Crystal	Functional	Remark	Minimum energy thermochemically required for the reaction at 0 K [eV]
polar dissociation of an isolated Mn(SiH3)(CO)5 molecule to Mn(CO)5⁺ and SiH3⁻ by electron impact	PBE0-D3(BJ)//ωB97X-D3(BJ)	not checked against measurements; the double hybrid and the other functionals disagree	8.79
gas-phase dissociative ionization e⁻ + PtMe2(PMe3) → PtMe(PMe3)⁺ + CH3 + 2 e⁻	r2SCAN-D4//ωB97X-D3(BJ)	not checked against measurements	8.21